Computed values

[PBEsol] orthorhombic WUC2 [Pnma], (001) surface plane, 16.5 Å thick film: γ_surf = 3.42 J/m^2
[r²SCAN] Y3Sc2 [R-3m], (11-20) surface, 3.4 Å film: vacuum work function = 2.99 eV
[LDA] Li9NS3 [Pm-3m], neutral He interstitial, 52-atom cell, from the pure elements (remark: doubtful: it includes the strain energy of another functional's geometry): E_form = 0.58 eV
[r²SCAN] orthorhombic Ga4Au3Ba2Ge [C222], substitutional cadmium impurity at the gallium site (CdGa) (site 2 of 3), 1 in every 12 substituted: DOS near EF (about ±0.4 eV) = 0.467 states/eV per atom
[r²SCAN] orthorhombic Pd4PtMg [Cmmm]: E_f = -0.37 eV/atom
[revTPSS] cubic Co3VSe4 [P-43m], substitutional arsenic impurity at the selenium site (As_Se), 25% As doping: calculated electronic gap between occupied and empty levels = 0.000 eV
[HSE06] orthorhombic Rh5IrMo2 [Amm2], neutral vacancy on the rhodium sublattice (VRh) (site 3 of 3), periodic cell with 32 atoms: DOS near EF (about ±0.4 eV) = 0.573 states/eV per atom
[PBEsol] rhombohedral Al3In4PAs6 [R3m], neutral aluminum-on-arsenic antisite defect (AlAs) (site 3 of 6), periodic cell with 42 atoms (remark: doubtful: it relaxed to a cell whose proportions differ from the given one's by over 8%): net magnetic moment of the simulation cell (spin only) = 0.667 Bohr magnetons, largest on-site spin moment = 0.087 Bohr magnetons
[r²SCAN] Al3GaO4 [C2] (remark: doubtful): reciprocal of the direction-averaged inverse hole effective mass = 1.157 mₑ
[r²SCAN] trigonal LuY3La2O9 [P3m1], neutral vacancy on the yttrium sublattice (VY) (site 2 of 3), periodic cell with 45 atoms: net magnetic moment of the simulation cell (spin only) = 3 Bohr magnetons, largest on-site spin moment = 0.346 Bohr magnetons
[r²SCAN] monoclinic ZnCd3S3Se [Cm], substitutional gallium impurity at the zinc site (GaZn), 1 in every 4 substituted: substitution energy E_sub = 1.31 eV
[HSE06] tetragonal In2Pd5Sc [I4/mmm], neutral nitrogen interstitial (N_i), relative to the pure elements, supercell of 32 atoms (remark: doubtful: it includes the strain energy of another functional's geometry): E_form = 1.40 eV
[rev-vdW-DF2] WMoTe4 [Pmn21]: calculated band gap = 0.00 eV
[r²SCAN] orthorhombic RuNbTa [Fmm2]: V/N = 16.5 Å3/atom
[r²SCAN] hexagonal CuNi3Y2 [P63/mmc]: lattice parameter a = 5.136 angstrom, cell parameter along the c axis = 8.132 angstrom, ρ_calc = 7.463 g/cm^3, mean nearest-neighbor separation = 2.651 angstrom, minimum atomic pair distance r_min = 2.509 angstrom
[r2SCAN+SOC] RuRh2Al3 [P4/mmm], neutral Ru-on-Al antisite (14-fold site), 24-atom cell: DOS near EF (about ±0.4 eV) = 0.405 states/eV per atom
[LDA] beta-Al2TiO5 [Cmcm], Sn substituting for Al, 1 in 12 (remark: doubtful: it includes the strain energy of another functional's geometry): substitution energy E_sub = 6.07 eV
[PBEsol] cubic Ga4Cu4Ca3 [I-43m], substitutional zinc impurity at the copper site (ZnCu), 1 in every 16 substituted: substitution energy E_sub = 0.05 eV
[PBEsol] cubic AlNaFr2Cl6 [Fm-3m], (110) surface plane, 14.6 Å thick film: ionization potential = 6.52 eV
[Stillinger-Weber (force field)] orthorhombic ZnCd2S2Te [Imm2]: lowest Γ-point phonon frequency excluding acoustic modes (imaginary reported as negative) = 84.38 1/cm
[HSE06+D3(BJ)] monoclinic In2Bi2Te3S3 [Pm]: calculated band gap = 0.85 eV
[AM05] tetragonal molybdenum digermanide: DOS near EF (about ±0.4 eV) = 0.248 states/eV per atom
[MACE-MPA-0 (machine-learned potential)] hexagonal delafossite CuScO2, substitutional gadolinium impurity at the scandium site (GdSc), 1 in every 8 substituted: substitution energy E_sub = 0.72 eV
[HSE06] monoclinic GaIr2Ti8 [C2/m], (110) surface plane, 4.1 Å thick film: calculated band gap = 0.00 eV
[HSE06] BaLa2RuO6 [R-3] (remark: doubtful): calculated max. energy gap near EF = 2.109 eV
[BEEF-vdW] tetragonal Al2GaV5 [I4/mmm] (remark: doubtful: it includes the strain energy of another functional's geometry): E_f = -0.18 eV/atom
[r²SCAN] Zr3TaN2 [Cmcm], (100) surface, 11.4 Å film: mean nearest-neighbor separation = 2.197 angstrom, distance between the top and bottom atomic planes of the slab = 10.50 angstrom, minimum atomic pair distance r_min = 2.130 angstrom
[r²SCAN] tetragonal InCu [I4/m], neutral vacancy on the indium sublattice (VIn), 24-atom supercell, In-rich conditions: E_form = 1.26 eV
[r²SCAN] trigonal InNa3Cl6 [P-31c], substitutional sulfur impurity at the chlorine site (SCl), 1 in every 24 substituted: net magnetic moment of the simulation cell (spin only) = 1 Bohr magnetons, largest on-site spin moment = 0.701 Bohr magnetons
[r²SCAN] YbBr2 [Pbcn], (001) surface, 10.8 Å film: γ_surf = 0.33 J/m^2
[PBEsol] antiperovskite SnYb3O, substitutional bismuth impurity at the tin site (BiSn), 1 in every 8 substituted (remark: doubtful): DOS near EF (about ±0.4 eV) = 6.142 states/eV per atom
[r2SCAN+rVV10] tetragonal LiKS [P4/nmm], (100) surface plane, 17.1 Å thick film: calculated minimum vertical band gap = 3.078 eV